Computed values

Compound  Space group  Case  Functional  Remark  Result
diamond-cubic Ge  -  F-C pair (Fᵢ–C_Ge), ground-state structure at each charge state q  r²SCAN  -  transition level above valence band (+1/-1) 0.05 eV; pressure coefficient of the transition level's height above the valence band (+1/-1) -31 meV/GPa; pressure coefficient of the transition level's depth below the conduction band (+1/-1) 78 meV/GPa
the reaction Al(CH3CH(CH2)CH3)(Cp)* → Al(Cp)* + CH3CH(CH2)CH3* on Al/Ni-terminated NiAl(110)  -  -  harmonic transition-state theory on r2SCAN+rVV10//rev-vdW-DF2  the same calculation in rev-vdW-DF2 missed its lab check on barriers  log10 of the forward rate constant in s⁻¹ (200 °C) 9.0; log10 of the forward rate constant in s⁻¹ (300 °C) 9.5; log10 of the forward rate constant in s⁻¹ (400 °C) 9.9; log10 of the backward rate constant in s⁻¹ (300 °C, per site at unit coverages) 7.2
a-Si₃N₄ with 4.3 NH₂/nm² and 4.3 NH/nm²  -  reaction Mo(CO)6 → Mo(CO)5* + CO at a full inhibitor layer of HCOOH (bound by HCOOH + NH2* → CHO2* + NH3; 4.3 per nm²), less one molecule per cell,, lateral cell area 1.16 nm², under 10 Pa of gas  transition-state theory on r2SCAN+rVV10  not checked against measurements; its edge-sharing tetrahedra may be unusually reactive; one patch of a glass that a learned potential made; the slab has a lower form; with estimated vibrations  log10 of the prefactor of the reaction from the adsorbed state in s⁻¹ (250 °C) 12.8; log10 of the rate constant of the reaction from the adsorbed state in s⁻¹ (250 °C) -0.4
Si(NH₂)₃-NHSi(OH)₃ + H2O reaction in aqueous solution (Si–N cleavage, silicon nitride cluster model)  -  alt. to lowest path found, associative mechanism, pure H₂O, 3 additional explicit H₂O  PBE0-D3(BJ)/SMD//B3LYP-D4  this method missed its lab check; ωB97M-V's Si-N barriers are far below those from measured etch rates  Gibbs energy barrier at 25 °C (largest rise from the reactants or any minimum reached first) 53.3 kJ/mol
isolated system of one neutral vanadium atom and one neutral lanthanum atom  -  most stable electronic state found  scalar-relativistic r2SCAN  -  highest occupied orbital energy (0.3 Å apart) -4.73 eV; highest occupied orbital energy (0.35 Å apart) -5.53 eV; highest occupied orbital energy (0.4 Å apart) -3.94 eV; highest occupied orbital energy (0.45 Å apart) -4.99 eV; highest occupied orbital energy (0.5 Å apart) -4.78 eV; highest occupied orbital energy (0.6 Å apart) -4.41 eV
diamond cubic Si  Fd-3m  O-C pair (Oᵢ–Cᵢ), charge +1, Cs symmetry, local vibrational mode: the highest of 4  RPBE at r2SCAN's lattice  -  harmonic wavenumber (64-site cell, one k-point) 1052 cm-1
alpha-quartz SiO₂  -  B substituting for Si (B_Si), charge 0, spin 1/2, about C1 symmetry, nucleus: Si with 4 O at 1.61 to 1.62 Å, 4.18 Å from the atom with the most spin  DD-PBE0 on HSE06 geometries  the isotropic part lacks core polarization  isotropic ²⁹Si hyperfine coupling a 1.03 MHz; axial ²⁹Si hyperfine coupling b (A∥ = a + 2b) -0.18 MHz
zinc-blende GaAs  F-43m  As on Ga's site next to O on As's site, in its lowest form at each charge  HSE06  -  lowest principal value of the elastic dipole (positive if it expands the crystal) (charge -1, Fermi level at the valence band top) -14.5 eV; middle principal value of the elastic dipole (positive if it expands the crystal) (charge -1, Fermi level at the valence band top) -6.6 eV; highest principal value of the elastic dipole (positive if it expands the crystal) (charge -1, Fermi level at the valence band top) 2.3 eV